First-principles data

GdYIr3Ga (R3m) by PBE => formation enthalpy -0.81 eV/atom
La2MgGe2 (P4/mbm) by PBE => formation enthalpy -0.76 eV/atom
RbHgF2 (I4/mmm) by r2SCAN => formation enthalpy -1.97 eV/atom
Ca3CrN3 (Cmcm) by PBE => formation enthalpy -0.92 eV/atom